{"formula": "vapor-phase conversion of HfF₄ and GeH₃ into HfF₃ and GeH₃F by an abstraction mechanism", "xc": "ωB97M-V//ωB97X-D3(BJ)", "quantum tunnelling correction factor at 100 °C from the Eckart model for the highest transition state": 1, "quantum tunnelling correction factor at 200 °C from the Eckart model for the highest transition state": 1, "quantum tunnelling correction factor at 300 °C from the Eckart model for the highest transition state": 1, "quantum tunnelling correction factor at 400 °C from the Eckart model for the highest transition state": 1}
{"formula": "homogeneous gas-phase addition reaction Mo((CH₃)₃CN)2(N(CH₃)₂)2 + CH₃OH → Mo((CH₃)₃CNH)((CH₃)₃CN)(N(CH₃)₂)2(CH₃O)", "xc": "ωB97M-V//ωB97X-D3(BJ)", "quantum tunnelling correction factor at 100 °C from the Eckart model for the highest transition state": 3.3, "quantum tunnelling correction factor at 200 °C from the Eckart model for the highest transition state": 2, "quantum tunnelling correction factor at 300 °C from the Eckart model for the highest transition state": 1.6, "quantum tunnelling correction factor at 400 °C from the Eckart model for the highest transition state": 1.4}
{"formula": "gas-phase reaction Zr(OH)₃Cl + H₂O → Zr(OH)₄ + HCl", "xc": "ωB97M-V//ωB97X-D3(BJ)", "quantum tunnelling correction factor at 100 °C from the Eckart model for the highest transition state": 1, "quantum tunnelling correction factor at 200 °C from the Eckart model for the highest transition state": 1, "quantum tunnelling correction factor at 300 °C from the Eckart model for the highest transition state": 1, "quantum tunnelling correction factor at 400 °C from the Eckart model for the highest transition state": 1}
{"formula": "SiH(OCH₃)₃ + AlH₃ → SiH₂(OCH₃)₂ + AlH₂(CH₃O) (gas-phase ligand exchange)", "xc": "ωB97M-V//ωB97X-D3(BJ)", "quantum tunnelling correction factor at 100 °C from the Eckart model for the highest transition state": 1, "quantum tunnelling correction factor at 200 °C from the Eckart model for the highest transition state": 1, "quantum tunnelling correction factor at 300 °C from the Eckart model for the highest transition state": 1, "quantum tunnelling correction factor at 400 °C from the Eckart model for the highest transition state": 1}
{"formula": "Cu(Me-amd) + OH → Cu(CH₃NC(CH₂)NCH₃) + H₂O in the gas phase", "case": "Me-amd: N,N'-dimethylacetamidinate", "xc": "ωB97M-V//ωB97X-D3(BJ)", "quantum tunnelling correction factor at 100 °C from the Eckart model for the highest transition state": 1, "quantum tunnelling correction factor at 200 °C from the Eckart model for the highest transition state": 1, "quantum tunnelling correction factor at 300 °C from the Eckart model for the highest transition state": 1, "quantum tunnelling correction factor at 400 °C from the Eckart model for the highest transition state": 1}